Computed values

formula, space group, case, observed, method, calculated band gap [eV]
ordered Cs0.5Rb0.5MgAs, "P4mm, no. 99", -, -, DD-RSH-CAM, 1.94
InGaO3, Cmc21, -0.75% uniaxial strain along [100], "unstrained InGaO3 (β-Ga2O3 type, C2/m): band gap = 3.3 eV (approximate)", HSE06+D3(BJ), 3.45
La2 O6 Sr1 Ti1, "C2/m, no. 12", -, -, HSE, 4.67
Al4 As4 Hg1 Se1, "R3m, no. 160", -, -, GW (G0W0@r²SCAN), 2.04
Br4 I2 K2 Te1, "I4/m, no. 87", +1.5% biaxial strain in the (001) plane, -, HSE, 2.34
Be1 Te2 Zn1, "P3m1, no. 156", -, -, M05, 3.35
Ta5 V1, "Cmmm, no. 65", -, -, HISS, 0.00
Ag2ZnSiTe4, I-4, on the lattice of Ag2ZnTiTe4, -, HSE, 1.47
NaSe, P63/mmc, -, -, HSE, 1.47
Cu1 O1 Sc3, "Pm-3m, no. 221", -, -, vdW-DF-C09, 0.00
CaMgO2, P3121, -, -, DSH, 6.87
Y2ZnAl, P4/mmm, -, -, HSE, 0.00
ringwoodite (magnesium orthosilicate), -, -3.6% biaxial strain in the (001) plane, "unstrained Mg2SiO4 (forsterite, Pnma): band gap = 8.8 eV (298 K, approximate value)", GGA-PBEsol, 5.28
Mo1 O5 W1, "I4mm, no. 107", -, -, HSE, 0.00
ordered Cs0.5Rb0.5LaO2, "P-6m2, no. 187", "+3% biaxial strain in the (0001) plane, other dimensions held", -, r²SCAN+D3(BJ), 3.53
MgCrO4 (magnesium chromate), "Cmcm, no. 63", -, -, HSE, 3.76
Au2Al2Se3S, P1, -, -, HSE, 1.49
Au1 Ba4 C2 Na1 O10, "I-42m, no. 121", at 12 GPa, -, mBEEF, 3.26
Cu1 Pt4, "I4/m, no. 87", -, -, MS-PBEl, 0.00
fluorite-type platinum dialuminide, "Fm-3m, no. 225", -2.4% uniaxial strain along [001], "unstrained PtAl2 (Fm-3m): band gap = 0 eV (a metal, no gap)", HSE, 0.00
Al1 C2 Nb2 Ti1, "P3m1, no. 156", -, -, LAK, 0.00
Al1 B2 N3, "P3m1, no. 156", -, -, HSE, 4.48
As2 B3 Sb1, "I-4m2, no. 119", +1% biaxial strain in the (001) plane, -, evGW0@r²SCAN, 1.43
zinc-blende BP, F-43m, -, band gap = 2.0 eV (298 K), HSE, 1.97